{"formula": "reaction Ti(N(CH3)2)3(Cp)* → Ti(N(CH3)2)3* + (Cp)* on Si/Ti-terminated C54-TiSi2(131) (axes a < b < c)", "xc": "rev-vdW-DF2", "remark": "this method puts whole depositions too far uphill; an adsorbate's ring lies on the surface, and has nearly left its metal", "ΔEr (each adsorbed species calculated separately) [eV]": -2.75}
{"formula": "amorphous In-Ga-Zn oxide (In:Ga:Zn = 1:3:2)", "case": "In atom (bonded to 6 O; 3.99 Å from the defect) at interstitial H (charge -1; as H on metal; nearest metals Zn at 1.7 Å, Zn at 1.7 Å, Ga at 2.6 Å, Ga at 3.0 Å and Zn at 3.6 Å)", "xc": "LAK on r2SCAN geometries", "remark": "such values missed their lab check, which had only other elements; a learned potential made the glass; usually not the lowest form at this charge; the sign means little, as η is near 1", "¹¹⁵In NQCC (C_Q) [MHz]": -68}
{"formula": "adsorbate-free Ru(0001)", "case": "band of the bend of NH bonded to three Ru (mixed with the in-plane vibration of H bonded to three Ru; 2 modes per cell) at the reacting site after the step NH2* → NH* + H* (earlier: NH2 is adsorbed alone), 1.0 nm² surface cell", "xc": "r2SCAN+rVV10", "remark": "such values missed their lab check in r2SCAN+rVV10; the product may have lower forms", "mean harmonic wavenumber weighted by IR intensity [cm^-1]": 730}
{"formula": "MoO2Cl2 on CO/Mo(321) at a precoverage of 7.2 CO/nm²", "case": "supercell area of 1.11 nm²", "xc": "r2SCAN+rVV10//rev-vdW-DF2", "remark": "the same calculation in rev-vdW-DF2 missed its lab check on clean surfaces; the layer rearranges into a higher form than its reference, and a lower one may exist; it may split as it lands", "adsorbate binding energy (negative = attractive) [eV]": -4.75}
{"formula": "HfO2", "sg": "Pca21", "case": "O-site vacancy next to Mg incorporated on the Hf sublattice, charge -1, spin 1/2, on the O site with 3 Hf at a mean 2.10 Å, about C1 symmetry, nucleus: O with 4 Hf at 2.10 to 2.32 Å, 2.2 Å from the atom with the most spin", "xc": "r2SCAN on HSE06 geometries", "remark": "the electron may be partly the host's own; in a test radical the isotropic part was over 25% off the all-electron value", "isotropic part of the ¹⁷O hyperfine tensor [MHz]": -20.8, "axial component of the ¹⁷O hyperfine tensor, (A∥ − A_iso)/2 [MHz]": -5.05}
{"formula": "N dangling bond (backed by two Si) with Se in place of the N near the interface of Si3N4 on the polar faces of GaN", "case": "interface 1 between GaN (Ga face, (0001)) and amorphous Si3N4, 5.4 Å into the Si3N4", "xc": "HISS", "remark": "one site in one model; a metastable level in HSE06; the same calculation in HSE06 missed its lab check", "+1/0 trap level above the GaN valence band edge [eV]": 1.40}
{"formula": "amorphous InZnO_x (In/Zn = 1/2)", "case": "Zn atom (bonded to 4 O; 3.28 Å from the defect) at interstitial H (charge -1; as a hydroxyl; nearest metals Zn at 2.2 Å, Zn at 2.4 Å, Zn at 2.5 Å, In at 2.7 Å and In at 2.7 Å)", "xc": "LAK on r2SCAN geometries", "remark": "such values missed their lab check; a learned potential made the glass; metals trap two of the electrons, and in HSE06 such forms are almost never as stable as charge +1; includes a lasting rearrangement of the glass", "C_Q (e²qQ/h) of ⁶⁷Zn [MHz]": -14.2}
{"formula": "the first transition state in the aqueous cleavage of the Si-Si bond of Si(OH)F-Si on an edge of a ten-atom cage cut from silicon and capped with H, as on a (100) face (a cluster model of silicon) by water (helped by NH3)", "case": "3 further explicit waters, etchant at 1 mol/L, associative path; at this point: Si-O forms and H transfer", "xc": "B3LYP-D4/C-PCM", "Si–Si distance to the leaving group [Å]": 2.354, "imaginary frequency magnitude [cm^-1]": 421, "interatomic distance r(Si-O) for the developing bond [Å]": 2.202, "attack angle relative to the bond to the leaving group [degrees]": 88}
{"formula": "Si", "case": "F interstitial next to Te on a lattice site, charge 0, spin 1/2, about C3v symmetry, nucleus: Si with 4 Si at 2.35 to 2.36 Å, 3.68 Å from the atom with the most spin, mean of 6 alike", "xc": "DFT-HSE06", "remark": "the cell is far too small for this state; sensitive to the k-mesh; the isotropic part lacks core polarization", "isotropic ²⁹Si hyperfine parameter A_iso [MHz]": -12.8, "axial component b of the ²⁹Si hyperfine tensor (A∥ = a + 2b) [MHz]": -0.59}
{"formula": "reaction SiCl4* → SiCl3* + Cl* on Si-terminated tetragonal MoSi2(112) precovered with 3.6 (Cp) per nm²", "case": "supercell area of 1.65 nm²", "xc": "optB88-vdW//rev-vdW-DF2", "remark": "the same calculation in rev-vdW-DF2 missed its lab check on clean surfaces' barriers; the barrier may be too high, as the path starts above the reactants' lowest state; the layer rearranges into a higher form than its reference, and a lower one may exist; the search may have missed a lower arrangement of the layer; the saddle is mainly another motion than the bond's breaking", "forward barrier Ea,fwd, referenced to the adsorbed reactant [eV]": 2.81, "TS energy vs. gas-phase reactant [eV]": 2.29}
{"formula": "4H-SiC", "case": "Mg incorporated on the Si sublattice next to Ga incorporated on the Si sublattice, S = 1 defect in 4H, Q = -1, occupying Si_h and Si_k, ~C1 symmetry", "xc": "r2SCAN on HSE06 geometries", "remark": "such values missed their lab check; the ground state is unsure; not corrected for spin contamination; D's sign means little", "axial ZFS DSS from the spin-spin interaction alone [MHz]": -1634, "absolute value of the rhombic ZFS parameter E (spin-spin part) [MHz]": 520}
{"formula": "HfO2:La (Pca2₁, 12.5% cation-site substitution, 3.12% of O sites vacant for charge balance)", "case": "(001) thin film, in-plane biaxial strain -2%, one Hf28La4O62 quasirandom supercell, homogeneous ferroelectric switching along the Pbcm path in which O²⁻ penetrates the cation planes", "xc": "r2SCAN+rVV10", "remark": "the polar phase is strongly distorted", "average anion displacement during polarization switching, measured against the cations [Å]": 0.847, "average effective charge carried by an anion during switching [e]": -1.99}
{"formula": "unmodified anatase TiO2(001)", "case": "etch step COF2(g) → COF (on 1 O and 1 Ti) + F (on 1 Ti) (COF2 breaking its C-F bond), 1.28 nm² supercell", "xc": "RPBE//r2SCAN+rVV10", "remark": "not checked against measurements; a barrierless path may exist; a higher saddle may lie on the way; the path starts from an adduct; the saddle covers only a later part of the step; the saddle covers only part of the step; the surface is metastable, as it has a lower form", "reverse barrier [eV]": 1.12}
{"formula": "amorphous InGaO_x (In/Ga = 1/1)", "case": "In atom (bonded to 5 O; 2.88 Å from the defect) at interstitial H (charge -1; as H on metal; nearest metals Ga at 1.5 Å, Ga at 2.6 Å, Ga at 2.9 Å, In at 2.9 Å and Ga at 3.0 Å)", "xc": "DFT-r2SCAN", "remark": "not checked against measurements; a learned potential made the glass; usually not the lowest form at this charge; includes a lasting rearrangement of the glass; without the cell's charged background, about 0.2 eV higher per unit of positive charge; with the core hole its sign may differ", "In 1s XPS binding energy shift (initial-state approximation) referenced to the mean of all In sites in the defect-free film [eV]": 0.06, "initial-state In 1s core-level binding energy shift relative to the same atom in the defect-free structure [eV]": 0.02}
{"formula": "single silicon atom on the (100) face of iron", "xc": "RPBE", "remark": "the same calculation in r2SCAN+rVV10 missed its lab check on barriers", "lowest hopping diffusion barrier [eV]": 0.949, "adatom–substrate atom exchange barrier [eV]": 0.697}
{"formula": "a-SiO2-coated a-InGaZnO4", "case": "Zn atom (bonded to 4 O at 1.92 to 2.19 Å; 3.3 Å from the defect's centre; 6.2 Å into the amorphous InGaZnO4 from the interface) at an O vacancy with added 2 H (charge +4; 6.0 Å into the amorphous InGaZnO4 from the interface) in a stack", "xc": "r2SCAN ΔSCF on HSE06 geometries", "remark": "atoms' shifts narrowly missed their lab check; one small model of the interface; includes a wider rearrangement of the stack; an unsure alignment; the passivant doesn't stay bonded at the defect", "Zn 2p chemical shift from the average binding energy in the bulk-like region of the amorphous InGaZnO4 in the absence of the defect [eV]": 0.61}